Calculations on rhombohedral Au2 Cu3 [#166] with r2SCAN meta-GGA yield a ρ(300 K) of 6 micro-ohm cm.
Calculations on orthorhombic ordered Mg0.25Zn0.75S0.25Te0.25Se0.5 [#25] with PET-OMAD-S (machine-learned potential) yield a formation energy of -0.7 eV per atom.
Calculations on tetragonal Ga4 Sb2 Sn1 Te1 [#121] with PET-OMAD-S (machine-learned potential) yield a C44 of 31.53 GPa, a Poisson's ratio (Hill) of 0.275, an aggregate compressional wave velocity V_P of 3.754 km/s, a v_t (polycrystal) of 2.091 km/s and a Debye temperature from elastic constants of 225.8 K.
Calculations on cubic H6 Ir1 Pb1 Rb1 [#216] with HSE06 hybrid DFT yield a calculated E_g of 3.1 eV.
With DFT (PBEsol), we obtain for orthorhombic In1 Nb1 Sn1 [#63] a Debye temperature from elastic constants of 325.7 K.
Calculations on Cs3RbBr4 [Cmmm] (+3% uniaxial strain along [001], other dimensions held) with r2SCAN meta-GGA yield a lowest q = 0 optical phonon frequency ν_opt (minus sign if imaginary) of 24.39 cm-1, a ⟨ε_∞⟩ of 2.400 and a n_∞ (orientational average) of 1.549.
With DFT-LDA, we obtain for orthorhombic C1 Ge3 Si2 [#44] (external pressure of 10 GPa) (remark: without LO-TO splitting) a highest phonon wavenumber at q = 0 (without LO–TO splitting) of 713 cm-1.
When SrCuO2 (P4/mmm) is measured, a = 3.925 Å (synthesised at high pressure and temperature). When unstrained SrCuO2 (Cmcm) is measured, the density is 5.32 g/cm³ (single crystal, X-ray density). Calculations on infinite-layer SrCuO2 (-1.6% biaxial strain parallel to (001)) with r2SCAN meta-GGA yield a cell length a of 3.843 angstrom, a lattice constant c of 3.480 angstrom, a mass density of 5.918 g/cm³, a mean nearest-neighbour (NN) spacing of 2.089 angstrom, a shortest Sr–X distance (X in the first shell) of 2.592 angstrom and a largest Sr–ligand distance in the first coordination shell of 2.592 angstrom.
Calculations on tetragonal Al1 Cu2 Se4 Tl1 [#82] with PET-OMAD-S (machine-learned potential) yield a Voigt–Reuss–Hill shear modulus of 21.71 GPa, a Young's modulus (Voigt–Reuss–Hill average) of 58.30 GPa, a C11 of 79.41 GPa, a C12 of 52.86 GPa, a C13 of 53.32 GPa and a C33 of 78.29 GPa.
Calculations on trigonal K2 Mg2 O7 Si2 [#162] with r2SCAN meta-GGA yield a cell volume per atom of 11 Å³/atom.
Calculations on trigonal Al3 In1 N1 P3 [#156] with r2SCAN+D3(BJ) yield a calculated E_g of 0.0 eV.
With DFT-LDA, we obtain for trigonal ordered In0.25Ga0.75P0.5As0.5 [#156] (external pressure of 1 GPa) (remark: without LO-TO splitting) a highest phonon wavenumber at q = 0 (without LO–TO splitting) of 376 cm-1.
Calculations on monoclinic C2 Ta1 Ti2 [#15] with DFT (PBEsol) yield a ρ(300 K) of 21 micro-ohm cm.
With PBEsol on HSE06 bands + spin-orbit coupling, we obtain for cubic Au1 Hf1 In1 [#216] (+1% biaxial strain parallel to (001)) an electron mobility averaged over all directions at room temperature of 396.1 cm2/V·s, an electron mobility μ_n (avg. in strained plane, T = 300 K) of 449.7 cm2/V·s, an electron mobility perpendicular to the strained plane at room temperature of 289.1 cm2/V·s, an orientation-averaged mobility of holes at room temperature of 92.85 cm2/V·s, an average μ_h in the strain plane at room temperature of 88.89 cm2/V·s and a mobility of holes along the normal to the strained plane at room temperature of 100.8 cm2/V·s.
Calculations on monoclinic yttrium(III) selenide (Y2Se3) [#15] (at the lattice parameters of Sc2Se3) with r2SCAN meta-GGA yield a mean nearest-neighbour (NN) spacing of 2.715 angstrom and an average Y-site bond length (6 nearest neighbors) of 2.740 angstrom.
Calculations on trigonal S10 Sn3 Zr2 [#164] with DFT-LDA yield a cell volume per atom of 21 Å³/atom.
With HSE06 hybrid DFT, we obtain for Sc6HfZrCu4 [I4/mmm] a cell volume per atom of 20 Å³/atom.
Calculations on monoclinic ordered Ga0.75Al0.25P0.5As0.5 [#8] with DFT-LDA yield a cell volume per atom of 21 Å³/atom.
With r2SCAN meta-GGA, we obtain for tetragonal Ba3 Bi2 Ca2 O2 [#115] (at the lattice parameters of Sr3Ca2Bi2O2) a mean nearest-neighbour (NN) spacing of 2.697 angstrom and an average Ba-site bond length (2 nearest neighbors) of 2.504 angstrom.
Calculations on Fe2CoMn2Ni [P4mm] with DFT (PBEsol) (remark: doubtful) yield a C13 of 161.1 GPa, a C33 of 324.1 GPa, a C44 of 188.5 GPa, a largest single-site spin moment (m_max) of 1.887 Bohr magnetons, a Poisson's ratio (Hill) of 0.245 and an aggregate compressional wave velocity V_P of 6.691 km/s.
Calculations on cubic Au1 Bi1 Ca2 [#225] (-1.5% biaxial strain parallel to (001)) with DFT (PBEsol) (remark: without LO-TO splitting) yield a highest phonon wavenumber at q = 0 (without LO–TO splitting) of 183 cm-1.
Calculations on orthorhombic ordered Cd0.2Zn0.8Se0.8Te0.2 [#44] with DFT (PBEsol) yield a Debye temperature from elastic constants of 238.2 K.
Calculations on tetragonal Hf1 Mn1 Ru2 [#123] (at the lattice parameters of NbMnRu2) with MACE-MPA-0 (machine-learned potential) (remark: without LO-TO splitting) yield a highest phonon wavenumber at q = 0 (without LO–TO splitting) of 237 cm-1.
With DFT (PBEsol), we obtain for tetragonal Cd1 Ge1 Rb2 Se4 [#121] a lowest q = 0 optical phonon frequency ν_opt (minus sign if imaginary) of 51.51 cm-1, a ⟨ε_∞⟩ of 5.663, a n_∞ (orientational average) of 2.380 and a refractive index difference n_e − n_o of 0.338.